According to PBE+D3(BJ), the (0001) surface of hexagonal close-packed La (film thickness 15.2 Å) (remark: doubtful: it includes the strain energy of another functional's geometry) has a surface formation energy of 0.97 J/m2.

At the PBE+D3 level, the (10-10) surface of SiAl2 in P-3m1 (17.2 Å film) (remark: doubtful: it includes the strain energy of another functional's geometry) shows a surface formation energy of 1.12 J/m2.